First-principles data

[r2SCAN+rVV10] TaPd (P4/nmm): mean atomic volume = 16.3 Å³/atom
[r2SCAN meta-GGA] HgSnSe (Cmme), at 1.5 GPa: mean atomic volume = 26.3 Å³/atom
[r2SCAN+SOC] Co2TiSi2 (I4/mmm): mean atomic volume = 12.6 Å³/atom
[SevenNet-l3i5+D3(BJ) (machine-learned potential)] Na₂CdTiO₄ (#82): mean atomic volume = 15.1 Å³/atom